1. XeF2 adsorbed on bare C54-TiSi2(001), coverage 0.64 per nm², reacted: split into Xe (on Ti) and 2 × F (on Ti), 2 Xe-F bonds opened: r2SCAN+rVV10 (remark: the thin slab distorts; the surface is metastable, as it has a lower form) minimum Xe-Ti distance between adsorbate Xe and surface Ti 3.09 Å, minimum F-Ti distance between adsorbate F and surface Ti 1.79 Å